Computed values

compound, case, method, remark, result
SiFI3 adspecies on the Si termination of C54 TiSi2(111), -, rev-vdW-DF2, -, shortest I–Ti bond length between adsorbate and surface 3.14 Å; intra-adsorbate F–Si bond length 1.60 Å; longest silicon-iodine bond length in the adsorbate 2.52 Å
adsorbate cyclo[CH(SiI2)CHCHCHCH] on a Ti5Si3(0001) slab with Si and Ti both in the terminating layer, -, rev-vdW-DF2, the surface itself rearranges; the program warned about an electronic state, shortest I–Ti bond length between adsorbate and surface 3.00 Å; shortest Si–Ti bond length between adsorbate and surface 2.53 Å; shortest C–Ti bond length between adsorbate and surface 2.33 Å; intra-adsorbate I–Si bond length 2.61 Å; intra-adsorbate Si–C bond length 2.12 Å; longest C-C bond length in the adsorbate 1.47 Å
SiH2I2 adsorbed on bare TiN(100), "coverage 0.86 per nm², intact", r2SCAN+rVV10, "partly dissociated, with a bond stretched by over 18%", shortest bond from adsorbate I to surface Ti 2.85 Å; shortest bond from adsorbate Si to surface Ti 2.66 Å; largest change in I-Si bond length on adsorption 0.481 Å; largest change in Si-H bond length on adsorption 0.017 Å